DFT results

rVV10 gives Re2STe3 (P-3m1) (remark: without LO-TO splitting) a maximum zone-center phonon frequency (no LO-TO splitting) of 336 cm⁻¹.
PBEsol predicts that rhombohedral Ag$_6$TeO$_6$ (R-3) (remark: without LO-TO splitting) has a maximum zone-center phonon frequency (no LO-TO splitting) of 593 cm⁻¹.
PBEsol gives In2Al2PSb3 (R3m) (remark: without LO-TO splitting) a maximum zone-center phonon frequency (no LO-TO splitting) of 411 cm⁻¹.
r2SCAN gives orthorhombic Ta$_2$O$_5$ (Cmmm) (P = 6 GPa) (remark: without LO-TO splitting) a maximum zone-center phonon frequency (no LO-TO splitting) of 900 cm⁻¹.
PBEsol gives CrCu3As2 (P-4m2) (remark: without LO-TO splitting) a maximum zone-center phonon frequency (no LO-TO splitting) of 280 cm⁻¹.
PET-OMat-S (machine-learned potential) gives rhombohedral In$_3$AlSb$_2$As$_2$ (R3m) (remark: without LO-TO splitting) a maximum zone-center phonon frequency (no LO-TO splitting) of 330 cm⁻¹.
PET-MAD-S 1.6 (machine-learned potential) gives monoclinic Mg$_2$La$_2$Li$_2$Si$_3$Ge (C2) (remark: without LO-TO splitting) a maximum zone-center phonon frequency (no LO-TO splitting) of 396 cm⁻¹.
PBEsol+D3(BJ) gives rhombohedral CaAl$_2$S$_4$ (R-3m) (+3% shear deformation between [1-100] and [0001]) (remark: without LO-TO splitting) a maximum zone-center phonon frequency (no LO-TO splitting) of 596 cm⁻¹.
PBEsol predicts that Ti2TaGe2Si4 (C222) (remark: without LO-TO splitting) has a maximum zone-center phonon frequency (no LO-TO splitting) of 403 cm⁻¹.
PBEsol gives tetragonal Sn$_3$GeO$_8$ (P-4m2) (P = 5 GPa) (remark: without LO-TO splitting) a maximum zone-center phonon frequency (no LO-TO splitting) of 797 cm⁻¹.
r2SCAN gives MgAs2O6 (C2/m) (remark: without LO-TO splitting) a maximum zone-center phonon frequency (no LO-TO splitting) of 969 cm⁻¹.
r2SCAN predicts that MgGaTlSe2Te2 (C2) (remark: without LO-TO splitting) has a maximum zone-center phonon frequency (no LO-TO splitting) of 258 cm⁻¹.